First-principles data

Within r2SCAN0, GaIn2N4Y [Pm, No. 6] is found to have a calculated E_g of 2.68 eV.
Within PBEsol+D3(BJ), akimotoite (magnesium metasilicate) [R-3, No. 148] ([0001] axis strained uniaxially by +1.5%) is found to have a calculated E_g of 6.01 eV. In the lab, unstrained MgSiO3 (enstatite, Pbca) shows a band gap of 8.8 eV (300 K, normal-incidence specular reflectance).